Formula & System & Method & Remark & ΔE$_B$(O 1s) relative to the average inside the defect-free amorphous SiO$_2$ on the upper channel surface [eV] \\
\hline
HfO$_2$-on-SiO$_2$ dielectric stack on the (110) surface of silicon & O atom (bonded to 1 H at 1.00 Å, 1 Si at 1.70 Å and 1 Hf at 2.26 Å; bonded to the added H; at the SiO2/HfO2 interface nearest the channel's lower face) at interstitial H (charge +1; 0.2 Å into the amorphous SiO2 from the SiO2/HfO2 interface nearest the channel's lower face) in a stack & r²SCAN ΔSCF on HSE06 geometries & atoms' shifts narrowly missed their lab check; one small model of the interface & 1.29 \\